According to GW (G₀W₀@PBE), PtS4Se2Sn2 in P3m1, #156 (under 1 GPa) has a calculated smallest direct gap of 1.700 eV.

According to GW (G₀W₀@PBE), scandium orthoaluminate in R32, #155 has a calculated smallest direct gap of 7.223 eV.